First-principles data

Task: estimate the MACE-MPA-0 (machine-learned potential) result for a 2D sheet of InS (remark: without LO-TO splitting).
Answer: highest Γ-point phonon frequency 283 cm⁻¹

Task: estimate the PET-OMAD-S+D3(BJ) (machine-learned potential) result for ordered ZrS<sub>1.5</sub>Se<sub>0.5</sub> [P3m1] (remark: without LO-TO splitting).
Answer: highest Γ-point phonon frequency 349 cm⁻¹

Task: estimate the Stillinger-Weber (force field) result for CdZn5S3Se3 [Cm] (remark: without LO-TO splitting).
Answer: highest Γ-point phonon frequency 443 cm⁻¹

Q: What does SevenNet-l3i5 (machine-learned potential) give for ordered Hf<sub>0.25</sub>Zr<sub>0.75</sub>S<sub>2</sub> [Pmm2] (remark: without LO-TO splitting)?
A: The highest Γ-point phonon frequency is 359 cm⁻¹.